K2Pb2Ge2O7 [No. 147] / r²SCAN+rVV10 / density 5.56 g/cm³ / energy above competing phases -33 meV/atom / cohesive energy 4.58 eV/atom
LaCuSe2 [No. 14] / r²SCAN+rVV10 / density 6.52 g/cm³ / energy above competing phases -13 meV/atom / cohesive energy 4.99 eV/atom; vs measured: density = 6.65 g/cm³ (monoclinic, X-ray)
Li2V2Si5O13 [P-1] / r2SCAN / density 3.17 g/cm³ / energy above competing phases 52 meV/atom / cohesive energy 6.07 eV/atom
LaTl2Bi2 [Cmcm] / r²SCAN+rVV10 / density 10.06 g/cm³ / energy above competing phases 15 meV/atom / cohesive energy 3.31 eV/atom / states at Fermi level 0.35 per eV per atom
O3-NaScO2 / r2SCAN / density 3.56 g/cm³ / energy above competing phases -195 meV/atom / cohesive energy 5.81 eV/atom
K2CuNbS4 [Fddd] / r2SCAN / density 2.84 g/cm³ / energy above competing phases -4 meV/atom / cohesive energy 4.21 eV/atom
Ca3Fe3N5 [No. 2] / r2SCAN / density 4.07 g/cm³ / energy above competing phases -60 meV/atom / cohesive energy 4.75 eV/atom
LaMg3Ru [P21/m] / r2SCAN / density 4.47 g/cm³ / energy above competing phases 37 meV/atom / cohesive energy 3.22 eV/atom / states at Fermi level 0.58 per eV per atom